Computed values

Task: estimate the DFT (PBEsol) result for CrZrF6 (Fm-3m).
Answer: density of states within about 0.2 eV of the Fermi level 0.513 states/eV per atom, spin polarisation near the Fermi level 100 % and largest spin moment on one atom 3.198 μB

Q: What does PBE+U give for Ag2CrNiO4 (C2/c)?
A: The largest spin moment on one atom is 2.900 μB.

Task: estimate the DFT (PBEsol) result for TaMo (Pm-3m).
Answer: bulk modulus 246 GPa

Task: estimate the DFT (PBEsol) result for FeCoB2 (I-4m2) (+2% uniaxial strain along [100]).
Answer: lattice constant c 14.52 Å, density 7.291 g/cm³, mean distance to the nearest neighbour 1.941 Å, shortest distance from B to its first shell of neighbours 1.788 Å, longest distance from B to its first shell of neighbours 1.812 Å and mean transverse strain -0.609 %

Q: What does DFT (PBEsol) give for BaFe2HfO6 (P4/mmm)?
A: The density of states within about 0.2 eV of the Fermi level is 0.515 states/eV per atom and the spin polarisation near the Fermi level is -54.22 %.

Task: estimate the MACE-MPA-0 (machine-learned potential) result for Sr2MgReO6 (Fm-3m).
Answer: shear modulus (Hill average) 67.79 GPa, Young's modulus (Hill average) 172.4 GPa, elastic constant C11 213.7 GPa, elastic constant C12 81.86 GPa and elastic constant C44 69.07 GPa

Q: What does DFT-LDA give for CsBa2 (P63/mmc)?
A: The density of states within about 0.4 eV of the Fermi level is 1.486 states/eV per atom.

Task: estimate the HSE06@PBE result for ordered Mg0.125Zn0.875O (Pm).
Answer: calculated band gap 2.8 eV